Simulation summary

Within CCSD(T)//PBE0-D3(BJ), the gas-phase reaction Ag(hfac)(OH2) → Ag(hfac) + H2O (hfac: hexafluoroacetylacetonato) (remark: not checked against measurements) is found to have a bond dissociation enthalpy at 298 K of 58.2 kJ/mol.
HCOOH(ads) → CHOH(ads) + O(ads) on Rh(111) at a CO precoverage of 9.9 nm⁻² (in-plane cell area 1.01 nm²) was studied in rev-vdW-DF2 (remark: this method missed its lab check on clean surfaces' barriers; the barrier may be too high, as the path starts above the reactants' lowest state; the clean surface's value is doubtful), where its energy of the transition state less that on the clean surface, both relative to the gas equals 0.80 eV.
the elementary step CHNH* → CH* + NH* on Al-terminated γ-phase TiAl(110) was studied in RPBE//rev-vdW-DF2 (remark: not checked against measurements), where its reaction energy (each species adsorbed separately) equals -1.24 eV.
The band of the Si-H stretch of SiH bonded to three Si (one mode per cell) at the reacting site after the step SiH2CH3* → SiH* + CH4(g) (at two bonded surface atoms (Si-SiH2CH3 and Si-H)) on otherwise H-terminated Si(110) (in-plane cell area of 1.3 nm²) was studied in DFT-PBEsol (remark: not checked against measurements; the product may have lower forms; rough, from few k-points), where its infrared intensity (per cell, summed over both in-plane directions) equals 62 km/mol.
interstitial F in a stack of orthorhombic Hf0.5Zr0.5O2 between TiN(111) electrodes with 5.6 more O per nm² (located in the electrode at a distance of 1.6 Å from interface #1, areal concentration 6.3×10¹³ cm⁻²) was studied in DFT-PBEsol (remark: one site in one model; the defect moves or rebonds away from this site; the oxide holds a little charge at the Fermi level; only its sign was checked against measurements), where its shift of the electron barrier (positive if the effective work function rises) equals 0.07 eV.
Within r²SCAN-D4//ωB97X-D3(BJ), gaseous GeF(NH2)3 (name: triaminofluorogermane) (remark: not checked against measurements; the ion is at best metastable) is found to have an adiabatic electron affinity of -0.28 eV and an anion vertical detachment energy of 1.67 eV.
Within DFT (r2SCAN), one excess H2O in molecular or dissociated (2 OH) form in a-InGaZnO (In/Ga/Zn = 4/2/3) (at a site beside a void where it rests at charge 0 as two hydroxyls, with O bonded to Zn at 2.12 Å, In at 2.18 Å, In at 2.21 Å, and O bonded to In at 2.19 Å, In at 2.25 Å, In at 2.43 Å, Fermi level at the conduction band minimum, against water vapour) (remark: a learned potential made the glass; not checked against measurements, and a related check on crystals missed; without dispersion; one site in one model) is found to have a formation energy (charge 0) of -1.28 eV.
SiCl4 adsorbed on hydroxylated tetragonal SrTiO3(001), SrO-ended, with 3.3 OH that bridge two Sr and 3.3 lattice OH per nm² (coverage 0.83 per nm², intact) was studied in rev-vdW-DF2//r²SCAN+rVV10 (remark: not checked against measurements; the real surface's reconstruction is left out; the surface is metastable, as it has a lower form; at best metastable, as a reacted form is lower in r2SCAN+rVV10; a bond of the surface opens), where its adsorption energy (negative if bound) equals -2.56 eV.